the gas-phase oxidative addition Rh(CH2CHCH2)(CO)2 + Si2H6 → Rh(CH2CHCH2)(SiH3)2(CO)2 by ωB97M-V//ωB97X-D3(BJ) (remark: this method missed its lab check on transition metals' reaction enthalpies) → H(products) − H(reactants) at 298 K -69.5 kJ mol⁻¹, ΔG$_{rxn}$ (100 °C, 1 bar) -3.9 kJ mol⁻¹, ΔG$_{rxn}$ (200 °C, 1 bar) 13.8 kJ mol⁻¹, ΔG$_{rxn}$ (300 °C, 1 bar) 31.4 kJ mol⁻¹, ΔG$_{rxn}$ (400 °C, 1 bar) 48.9 kJ mol⁻¹
the gas-phase reaction CH3CH2SH + cyclo[OSiH2OSiH2OSiH2] → CH3CH2SSiH2OSiH2OSiH2OH, second reactant: a molecular model of a siloxane ring of three Si; surface modeled: silica by PBE0-D3(BJ)//ωB97X-D3(BJ) (remark: not checked against measurements) → H(products) − H(reactants) at 298 K 8.9 kJ mol⁻¹
homogeneous gas-phase protolytic reaction between MoO$_2$Br$_2$ and H$_2$O$_2$ producing MoO$_2$(OOH)Br and HBr by r2SCAN-D4//ωB97X-D3(BJ) (remark: the same calculation in ωB97M-V missed its lab check on transition metals' reaction enthalpies) → H(products) − H(reactants) at 298 K 8.1 kJ mol⁻¹
the gas-phase reaction MoO2Cl2 → MoO2Cl + Cl by PBE0-D3(BJ) → 298 K enthalpy of reaction 411.9 kJ mol⁻¹, entropy of reaction at 298 K and 1 bar 148 J/(mol K)
addition reaction WOCl$_4$ + NH$_3$ → W(NH$_2$)(OH)Cl$_4$ in the gas phase by PW6B95-D3(BJ)//ωB97X-D3(BJ) (remark: not checked against measurements) → H(products) − H(reactants) at 298 K 30.4 kJ mol⁻¹
ligand-exchange pathway from HfCl$_4$ + Al(C$_2$H$_5$)$_3$ to Hf(C$_2$H$_5$)Cl$_3$ + Al(C$_2$H$_5$)$_2$Cl in the gas phase by r2SCAN-D4//ωB97X-D3(BJ) (remark: not checked against measurements) → H(products) − H(reactants) at 298 K 7.3 kJ mol⁻¹
gas-phase reaction SiF3I → SiF3 + I by ωB97M(2)//PBE0-D3(BJ) → 298 K enthalpy of reaction 329.5 kJ mol⁻¹
homogeneous gas-phase protolytic reaction between Rh(CH$_2$CHCH$_2$)(CO)$_2$ and CH$_3$OH producing Rh(CH$_3$O)(CO)$_2$ and CH$_3$CHCH$_2$ by r2SCAN-D4//ωB97X-D3(BJ) (remark: the same calculation in ωB97M-V missed its lab check on transition metals' reaction enthalpies) → H(products) − H(reactants) at 298 K 94.3 kJ mol⁻¹
gas-phase reaction Ir(thd)(C2H4)2 + H2 → IrH(C2H4)2 + Hthd, thd: 2,2,6,6-tetramethyl-3,5-heptanedionato by ωB97M-V//PBE0-D3(BJ) (remark: not checked against measurements) → molar enthalpy of reaction, Δ_rH_m, at 298 K 139.4 kJ mol⁻¹, reaction Gibbs energy, Δ$_r$G, at T = 298 K and p = 1 bar 110 kJ mol⁻¹, reaction Gibbs energy, Δ$_r$G, at T = 500 K and p = 1 bar 88 kJ mol⁻¹, reaction Gibbs energy, Δ$_r$G, at T = 700 K and p = 1 bar 68 kJ mol⁻¹
gas-phase reaction IrCl(PF3)2 + SiH4 → IrH(PF3)2 + SiH3Cl by r2SCAN-D4//PBE0-D3(BJ) (remark: not checked against measurements) → molar enthalpy of reaction, Δ_rH_m, at 298 K 53.5 kJ mol⁻¹
gas-phase reaction InH2(NMe2) → InH3 + MeN=CH2 by ωB97M(2)//PBE0-D3(BJ) (remark: not checked against measurements) → molar enthalpy of reaction, Δ_rH_m, at 298 K 115.6 kJ mol⁻¹
gas-phase reaction GeMe3(NEtMe) → GeHMe3 + MeN=CHMe by PBE0-D3(BJ) (remark: not checked against measurements) → molar enthalpy of reaction, Δ_rH_m, at 298 K 87.9 kJ mol⁻¹, entropy of reaction at 298 K and 1 bar 165 J/(mol K)
the gas-phase reaction WF5 + NH3 → WF4(NH2) + HF by ωB97M-V//PBE0-D3(BJ) (remark: not checked against measurements) → molar enthalpy of reaction, Δ_rH_m, at 298 K -20.2 kJ mol⁻¹, reaction Gibbs energy, Δ$_r$G, at T = 298 K and p = 1 bar -14 kJ mol⁻¹, reaction Gibbs energy, Δ$_r$G, at T = 500 K and p = 1 bar -11 kJ mol⁻¹, reaction Gibbs energy, Δ$_r$G, at T = 700 K and p = 1 bar -9 kJ mol⁻¹
the gas-phase reaction Ni(EtCp)2 → Ni(EtCp)(CH3) + cyclo[C(CH2)CHCHCHCH] by ωB97M-V//PBE0-D3(BJ) (remark: not checked against measurements) → 298 K enthalpy of reaction 256.0 kJ mol⁻¹
gas-phase reaction InEt → InH + C2H4 by r2SCAN-D4//PBE0-D3(BJ) (remark: not checked against measurements) → molar enthalpy of reaction, Δ_rH_m, at 298 K 107.4 kJ mol⁻¹
gas-phase reaction GaEtCl2 → GaHCl2 + C2H4 by r2SCAN-D4//PBE0-D3(BJ) (remark: not checked against measurements) → molar enthalpy of reaction, Δ_rH_m, at 298 K 131.8 kJ mol⁻¹